{"compound": "Li3Ti3VPt4In4", "space_group": "R3m", "method": "r2SCAN+rVV10", "K_0 [GPa]": 133}
{"compound": "sodium calcium nitride (NaCa2N)", "space_group": "No. 164", "method": "r2SCAN+rVV10", "K_0 [GPa]": 26}
{"compound": "LiCr(TeO3)2", "space_group": "P3", "method": "r2SCAN+U", "K_0 [GPa]": 54}
{"compound": "Ta6Si2O11", "space_group": "P-3m1", "method": "r2SCAN meta-GGA", "K_0 [GPa]": 235}
{"compound": "CdAs2", "space_group": "P21/c", "method": "r2SCAN+rVV10", "K_0 [GPa]": 50}
{"compound": "Ca2PdO4", "space_group": "Pbam", "method": "r2SCAN meta-GGA", "K_0 [GPa]": 126}
{"compound": "NaInO2", "space_group": "R-3m", "method": "r2SCAN meta-GGA", "K_0 [GPa]": 105}
{"compound": "Hf2CBr2", "space_group": "No. 164", "method": "r2SCAN+D4", "K_0 [GPa]": 51}
{"compound": "chromium iridium fluoride (CrIrF6)", "space_group": "No. 148", "method": "r2SCAN+U", "K_0 [GPa]": 55}
{"compound": "SrGeSi4", "space_group": "P-3m1", "method": "r2SCAN meta-GGA", "K_0 [GPa]": 72}
{"compound": "rubidium tin oxide (Rb4SnO4)", "space_group": "No. 114", "method": "r2SCAN meta-GGA", "K_0 [GPa]": 26}
{"compound": "Ti2Ta2O9", "space_group": "C2/m", "method": "r2SCAN meta-GGA", "K_0 [GPa]": 129}
{"compound": "calcium pyrotantalate", "space_group": "No. 74", "method": "r2SCAN meta-GGA", "K_0 [GPa]": 157}
{"compound": "niobium zinc nitride (Nb3ZnN)", "space_group": "No. 63", "method": "r2SCAN meta-GGA", "K_0 [GPa]": 213}
{"compound": "ruthenium tetraphosphide", "space_group": "No. 14", "method": "r2SCAN meta-GGA", "K_0 [GPa]": 156}
{"compound": "Mg2NbO2F3", "space_group": "Imm2", "method": "r2SCAN meta-GGA", "K_0 [GPa]": 125}
{"compound": "lithium niobium oxide (Li7NbO6)", "space_group": "No. 146", "method": "r2SCAN meta-GGA", "K_0 [GPa]": 102}
{"compound": "barium zirconium titanium oxide (Ba8Zr7TiO24)", "space_group": "No. 221", "method": "r2SCAN meta-GGA", "K_0 [GPa]": 165}
{"compound": "nickel germanide", "space_group": "No. 63", "method": "r2SCAN meta-GGA", "K_0 [GPa]": 149}
{"compound": "lanthanum platinum selenide (LaPt3Se4)", "space_group": "No. 223", "method": "r2SCAN+rVV10", "K_0 [GPa]": 112}
{"compound": "Ca3N", "space_group": "P-3m1", "method": "DFT (PBEsol)", "K_0 [GPa]": 32}
{"compound": "intermetallic Dy2Pt2Pb", "space_group": "No. 127", "method": "r2SCAN meta-GGA", "K_0 [GPa]": 106}
{"compound": "Gd2Y2O4TeF2", "space_group": "No. 139", "method": "r2SCAN meta-GGA", "K_0 [GPa]": 104}
{"compound": "intermetallic Rb2KAg9Au6", "space_group": "No. 191", "method": "r2SCAN meta-GGA", "K_0 [GPa]": 66}